{"formula": "MnPtS₂Se₂", "sg": "P2/m, monoclinic", "xc": "SCAN+rVV10", "remark": "not the ground state", "net magnetization [Bohr magnetons per atom]": 0.50}
{"formula": "Bi₂O₆PbSn", "sg": "R-3, rhombohedral", "xc": "r2SCAN+D3(BJ)", "computed widest DOS gap near the Fermi level EF [eV]": 1.989, "computed energy separation between the highest filled and lowest empty states [eV]": 1.989}
{"formula": "Fe₇Ni₆Pt", "sg": "P4/mmm, tetragonal", "xc": "MACE-MPA-0 (machine-learned potential)", "C44 [GPa]": 112.0, "Poisson's ratio νH in the Hill approximation": 0.301}
{"formula": "Mg₅N₈Ta₃", "sg": "R-3m, rhombohedral", "case": "neutral Ta vacancy defect (Vac_Ta), vs. pure elements, 32 atoms/cell", "xc": "BEEF-vdW", "remark": "doubtful: it includes the strain energy of another functional's geometry", "defect formation enthalpy ΔHf [eV]": 7.94}